Task: estimate the r2SCAN result for P at a vacancy trap on the Ti sublattice of hexagonal AlTi₂C (space group P6₃/mmc) (remark: not checked against measurements; the lone vacancy reconstructs, with one Al atom moved from its own site to a site of Ti).
Answer: base-10 logarithm of the number of vacancies per host atom needed to bind half of the phosphorus atoms at 100 °C -39.4, base-10 logarithm of the number of vacancies per host atom needed to bind half of the phosphorus atoms at 400 °C -22.3 and base-10 logarithm of the number of vacancies per host atom needed to bind half of the phosphorus atoms at 800 °C -14.5

Q: What does r2SCAN give for P at a vacancy trap on the Al sublattice of cubic AlMo₃ (space group Pm3̄n) (remark: not checked against measurements)?
A: The base-10 logarithm of the number of vacancies per host atom needed to bind half of the phosphorus atoms at 100 °C is -107.6, the base-10 logarithm of the number of vacancies per host atom needed to bind half of the phosphorus atoms at 400 °C is -59.7 and the base-10 logarithm of the number of vacancies per host atom needed to bind half of the phosphorus atoms at 800 °C is -37.5.

Task: estimate the r²SCAN+rVV10 on rescaled r²SCAN geometries result for P trapped at a vacancy of Si in TaSi2 (space group P6222) (remark: not checked against measurements).
Answer: base-10 logarithm of the number of vacancies per host atom needed to bind half of the phosphorus atoms at 100 °C -83.8, base-10 logarithm of the number of vacancies per host atom needed to bind half of the phosphorus atoms at 400 °C -46.8 and base-10 logarithm of the number of vacancies per host atom needed to bind half of the phosphorus atoms at 800 °C -29.7